Compound  Case  Method  Wiberg index W_Cr–F  Cr–OH Wiberg bond index  Smallest Cr–O(water) Wiberg bond index (WBI)  Maximum Cr–OH₂ Wiberg bond index
neutral complex [CrF$_2$(OH)(H$_2$O)$_3$] in water  octahedral, S = 3/2  ωB97M-V/SMD//B3LYP-D4 with no outer waters  0.45  0.62  0.23  0.29